DFT results

Compound & Space group & Theory & Result \\
\hline
orthorhombic AlSiP$_{3}$ & No. 62 & r²SCAN & principal EFG component V$_{zz}$ at the Al site -1.95 ×10²¹ V/m²; EFG asymmetry (Al) 0.51; Al NQCC (absolute value) 6.93 MHz; highest pure quadrupole resonance frequency of aluminum 1.98 MHz; principal EFG component V$_{zz}$ at the Si site 0.49 ×10²¹ V/m²; EFG asymmetry (Si) 0.66 \\
orthorhombic Fe$_{4}$ScGe$_{6}$ & No. 42 & r²SCAN & Sc 3d electron count per atom (filled states) 1.8; barycentre of the filled part of the Sc 3d band referenced to the Fermi energy -2.32 eV; Fe 3d electron count per atom (filled states) 7.0; barycentre of the filled part of the Fe 3d band referenced to the Fermi energy -1.99 eV; Ge 4s electron count per atom (filled states) 1.5; barycentre of the filled part of the Ge 4s band referenced to the Fermi energy -8.80 eV \\